{"formula": "bismuth-I", "case": "-1% equibiaxial strain in (0001)", "observed": "unstrained Bi (A7, R-3m): highest zone-centre phonon 2.9 THz, or 96.7 cm⁻¹ (A1g mode, pump-probe coherent phonon)", "xc": "vdW-DF", "remark": "without LO-TO splitting", "highest Γ-point phonon frequency [cm-1]": 115}